Calculated properties

Calculations on SiH4 adsorbed on H/Si(100)-(2×1) at one H per dimer atom (surface cell area 1.18 nm²) with transition-state theory on r²SCAN+rVV10 (remark: not checked against measurements) yield a log10 k_des (k_des in s⁻¹) for desorption of the intact molecule at 150 °C of 12.9.
With transition-state theory on optB88-vdW//r²SCAN+rVV10, we obtain for (cyclopentadienyl)tris(dimethylamido)hafnium adsorbed on a full inhibitor layer of 1-hexyne (bound by BuCCH → C6H9* + ½ H2; 6.3 per nm²), less one molecule per cell, on Ru (0001), bare (surface cell area 1.57 nm²) (remark: not checked against measurements; with estimated vibrations) a log10 k_des (k_des in s⁻¹) for desorption of the intact molecule at 150 °C of 11.1 and a log10 k_des (k_des in s⁻¹) for desorption of the intact molecule at 250 °C of 12.7.